- reaction cyclo[C(CH3)(NCH3)N(CH3)SiH2]* → SiH2N(C(CH3)(NCH3))(CH3)* on Ni/Si-terminated NiSi(010) (axes b < a < c): rev-vdW-DF2 (remark: the barrier may be far too high, as the path may not begin at the reactant's lowest pose; the path may not begin at the reactant's pose) stretched C-Si bond length in the TS geometry (bond breaking) 2.14 Å, modulus of the imaginary harmonic frequency of the transition structure on a rigid slab 327 cm⁻¹, net Bader charge on the adsorbate in the activated complex -0.88 e, zero-point energy contribution to the forward activation barrier -0.02 eV
- SiH3CH3* → CH3* + SiH3* on Si-terminated Mo3Si(110) with 8.9 preadsorbed Si atoms/nm², in-plane cell area 1.35 nm²: rev-vdW-DF2 (remark: the surface itself rearranges) stretched C-Si bond length in the TS geometry (bond breaking) 2.17 Å, modulus of the imaginary harmonic frequency of the transition structure on a rigid slab 269 cm⁻¹, net Bader charge on the adsorbate in the activated complex -0.37 e, zero-point energy contribution to the forward activation barrier -0.03 eV